3C-SiC grown at T = 1800 °C with anion share 0.9 and doped with B to a concentration of 10^19 cm^-3 by VASP (PBEsol with hybrid band edges) => log10 of the holes per cm³ 18.49, log10 of the compensating charge per cm³ 17.14, log10 of the solubility per cm³ 18.82, supersaturation 0.0956 eV